Simulation summary

A defect pair of a selenium dopant on an arsenic site and an arsenic vacancy defect in gallium arsenide (GaAs) (net spin 1 μB at charge +1 and 0 μB at charge 0) was studied in HISS (remark: one charge is never the lowest (negative U); one vibration describes it poorly; from an extrapolated curve; such values missed their lab check), where its Huang–Rhys factor for lattice relaxation after the charge-state change 0 → +1, evaluated in charge state +1 equals 67.

The band of the rock of CH3 bonded to Al (the higher in wavenumber of 2 such; 3 modes per cell) at the reacting site after the step O-SiMe3* + [AlMe2(OiPr)]2 → O-Al2Me3(OiPr)2* + SiMe4 (earlier: SiMe3(NMe2) binds at O-H and loses NMe2 as HNMe2) on Q³ α-cristobalite SiO$_{2}$(101) surface (4.9 SiOH nm⁻²) (1.6 nm² cell) was studied in r2SCAN+rVV10 (remark: not checked against measurements; the product may have lower forms; less sure, as it couples to atoms that were held), where its absolute IR intensity A per cell (E-field perpendicular to the surface) equals 100 km/mol.

An O atom (neighbours Zn at 1.91 Å (which has 3 O), In at 2.06 Å (4 O), In at 2.29 Å (6 O); 1.98 Å from the defect) with the most spin in its sphere at an O vacancy with one H 3.8 Å away (charge 0; as H on metal; the missing O was bonded to 1 In and 2 Zn; the metals nearest to the vacant site are Zn at 1.8 Å, In at 1.9 Å, Zn at 2.1 Å, Zn at 2.5 Å and Zn at 3.2 Å) in amorphous InGaZnO4 of low density (5.24 g/cm³) was studied in r²SCAN (remark: not checked against measurements; a learned potential made the glass; this form is never the stable one in HSE06), where its ¹⁷O isotropic hyperfine coupling constant equals -70.0 MHz, its principal value of A(¹⁷O) with the smallest magnitude equals -46.0 MHz, its intermediate-magnitude principal value of the ¹⁷O hyperfine tensor equals -46.0 MHz and its oxygen-17 principal hyperfine parameter A of largest magnitude equals -118 MHz.

H$_{2}$O$_{2}$* dissociation to 2 OH* on Mo(110) pre-covered with 8.9 Cl atoms/nm² (1.12 nm² cell) was studied in harmonic transition-state theory on rev-vdW-DF2 (remark: this method missed its lab check on clean surfaces' barriers; the barrier may be too high, as the path starts above the reactants' lowest state; the layer rearranges into a higher form than its reference, and a lower one may exist; the saddle is mainly another motion than the bond's breaking), where its log10 of the probability of reaction per impinging gas molecule at 300 °C, provided the layer does not block it equals -9.6.